Si dangling bond (backed by three Si) near the interface of HfO2/SiO2 on Si(001) (model 2), 0.6 Å into the Si from interface 1, the upper (001) face of Si against SiO2, total charge 0, reaction: Si• + H2 → Si-H + H
functional: DFT-HSE06
remark: one path at one site in one model; the products have a lower arrangement; this method missed its lab check
final-state energy, E_FS, with the bare neutral dangling bond and H₂ in the gas phase as the energy zero: 1.09 eV

interfacial Si dangling bond (O₂Si back-bonds) at the Si(001)/SiO₂ interface, structural model 2, 0.9 Å into the amorphous SiO2 from interface 1, total charge 0, reaction: Si• + H2 → Si-H + H
functional: DFT-r2SCAN
remark: one path at one site in one model; the end is hardly a minimum; the same calculation in HSE06 missed its lab check
final-state energy, E_FS, with the bare neutral dangling bond and H₂ in the gas phase as the energy zero: 0.84 eV